Computed values

Pb$_2$CdS$_2$F$_2$ (102) surface in No. 137 | DFT (r2SCAN) | surface energy σ: 0.38 J/m^2
Pa$_3$Pt (001) surface in No. 62 | DFT (r2SCAN) | surface energy σ: 1.61 J/m^2
Y6MoSb2 in P-62m, (10-10) surface | DFT (r2SCAN) | surface energy σ: 0.89 J/m^2
alpha-CuV2O6 in P-1, (010) surface | r2SCAN+U+rVV10 | surface energy σ: 1.03 J/m^2
monoclinic CuO in C2/c, (01-2) surface | r2SCAN+U+rVV10 | surface energy σ: 1.26 J/m^2
Pr$_5$Si$_4$ (10$\bar{1}$0) surface in No. 191 | DFT (r2SCAN) | surface energy σ: 1.04 J/m^2
HfMo$_7$ (130) surface in No. 12 | DFT (r2SCAN) | surface energy σ: 3.08 J/m^2
Ba6AgS5 in P-3m1, (01-13) surface | DFT-PBEsol | surface energy σ: 0.41 J/m^2
KBaAlMoO6 in F-43m, (211) surface | DFT (r2SCAN) | surface energy σ: 1.07 J/m^2
InTaO$_4$ (100) surface in No. 109 | DFT (r2SCAN) | surface energy σ: 0.88 J/m^2
Co$_5$Pt$_4$ (301) surface in No. 139 | DFT (r2SCAN) | surface energy σ: 1.87 J/m^2
HgAl$_4$O$_7$ (110) surface in No. 15 | DFT (r2SCAN) | surface energy σ: 1.25 J/m^2
CaGe$_4$O$_9$ (20$\bar{1}$) surface in No. 5 | DFT (r2SCAN) | surface energy σ: 1.27 J/m^2
CdBe$_4$Te$_5$ (301) surface in No. 4 | r2SCAN+rVV10 | surface energy σ: 0.46 J/m^2
LiB$_6$C (011) surface in No. 38 | DFT (r2SCAN) (remark: may be polar) | surface energy σ: 2.87 J/m^2
Mn$_3$H$_{13}$P$_7$O$_{17}$ (001) surface in No. 1 | r2SCAN+U+rVV10 | surface energy σ: 0.06 J/m^2
CuHgBeAlTe$_4$ (001) surface in No. 82 | r2SCAN+rVV10 (remark: may be polar) | surface energy σ: 0.61 J/m^2
Cu$_7$Si$_6$O$_{18}$ (10$\bar{1}$1) surface in No. 146 | DFT (r2SCAN) | surface energy σ: 0.66 J/m^2
TlBa$_4$In$_3$O$_{10}$ (001) surface in No. 28 | DFT (r2SCAN) (remark: may be polar) | surface energy σ: 1.05 J/m^2
Ni5Ge3 in C2/c, (010) surface, no spin | DFT (r2SCAN) | surface energy σ: 1.63 J/m^2
Sc4Ru7As6 in Im-3m, (111) surface | DFT (r2SCAN) | surface energy σ: 1.61 J/m^2
Ca$_3$AsN (100) surface in No. 62 | r2SCAN+rVV10 | surface energy σ: 1.01 J/m^2
BaLaNd3Au4 in Pmmn, (001) surface | DFT (r2SCAN) | surface energy σ: 0.25 J/m^2
BaAuSb in P63/mmc, (11-24) surface | DFT (r2SCAN) | surface energy σ: 0.57 J/m^2